Computed values

| compound | space group | system | theory | remark | electron effective mass m* [mₑ] |
|---|---|---|---|---|---|
| barium tin hafnium oxide BaSnHf₂O₆ | Pmm2 | (001) plane strained biaxially by +1.6% | RPBE | doubtful | 0.90 |
| BaMg2P2 | P-3m1 | +1.5% biaxial strain in the (0001) plane | PBEsol | - | 0.38 |
| GeSi₅N₈ | R-3m | under 3 GPa pressure | GFN1-xTB (tight binding) | - | 0.38 |
| BST 50/50 (BaSrTi₂O₆) | P4/mmm | - | PBE | - | 0.60 |